DFT results

## tetragonal NaAgZn2F6 [P4/mmm]
DFT-PBEsol results
average electron effective mass: 0.49 m₀

## tetragonal ordered SrTe0.25Se0.75 [I4/mmm]
DFT-r2SCAN results
average electron effective mass: 0.38 m₀